Calculated properties

With MACE-MPA-0+D3(BJ) (machine-learned potential), we obtain for ordered CdSi₀.₅Ge₀.₅O₃ (space group R3̄) (0% unlike-species pairs, R3̄ ordering) an enthalpy of formation of -1.92 eV/atom.

Calculations on GaSb (space group Pa-3) (-0.8% biaxial strain in the (111) plane) with PET-OMAD-S (machine-learned potential) yield a strain energy per atom of 0.935 meV/atom and an average of the two in-plane principal stresses (tension taken as positive) of -0.719 GPa.

Calculations on PbO (space group F-43m) with DFT (LDA) yield an enthalpy of formation of -1.06 eV/atom. When PbO (phase not stated) is measured, the formation enthalpy is -217.86 kJ/mol (298 K).

With TASK, we obtain for arsenic(V) chloride (AsCl₅) (space group C2/m) (pressurized to 1 GPa) (remark: doubtful) a directionally averaged hole effective mass (harmonic mean) of 1.402 m0.

Calculations on rosiaite-type lead metaantimonate (biaxially strained by -4.5% in the (0001) plane, cell otherwise fixed) with PBE0@PBE yield a theoretical minimum direct band gap of 4.687 eV.

Calculations on Zr2CoGe (space group P21/m) (+0.5% biaxial strain in the (010) plane) with DFT-r2SCAN yield an a of 5.450 Å, a lattice parameter b of 3.730 Å, a unit cell dimension c of 7.523 Å, a theoretical density of 7.308 g cm⁻³, a ⟨d_NN⟩ of 2.548 Å and a minimum first-shell distance around Zr of 2.616 Å.

Calculations on YNiCu (space group Pmma) (+2% biaxial strain in the (100) plane) with SCAN+rVV10 yield a DOS within ~0.2 eV of E_F of 0.604 states/eV per atom.

With SCAN+rVV10, we obtain for NbS2 (space group R-3m) (+2.4% biaxial strain in the (0001) plane, other dimensions held) a theoretical VBM–CBM gap of 0.00 eV. As measured, unstrained NbS2 (2H, P63/mmc) has a band gap of 0 eV (a metal, no gap).